Simulation summary

Task: estimate the r2SCAN result for Ag substituting for Au (next to 1 Au, 4 Bi, 4 Cu and 1 Sn) in Au2Cu2SnBi [I4mm] (1 in 10).
Answer: substitution energy E_sub 0.37 eV

Q: What does PBEsol+DMFT give for CrTiN(100) [P4/nmm, no. 129] (4.4 Å film)?
A: The largest long-lived d-shell local moment in the paramagnetic state is 2.048 μB and the max. instantaneous d moment is 2.813 μB.